DFT results

HSE06 run on CaMg2Cu4, (100) film, about 8 Å thick (on the ordered crystal's own axes), with Au for the outermost Cu finished: theoretical energy band gap = 0.00 eV
PBEsol run on uranium cobalt silicide UCo2Si2 (Fmmm), Co_Si⁰ center, 30-site supercell finished: average nearest-neighbor outward relaxation at the defect site = 0.008 Å, greatest distance moved by any host atom = 0.139 Å
HSE06 run on Rh5Ni (P4/mmm) finished: theoretical energy band gap = 0.00 eV
PBEsol run on HfZr2ZnP (Cmc21) finished: crystallographic density Dx = 7.993 g/cc, mean NN distance = 2.561 Å, cell parameter a = 3.879 Å, unit-cell parameter b = 10.32 Å, cell parameter along the c axis = 9.489 Å, avg. distance from Zr to its 4 NNs = 2.650 Å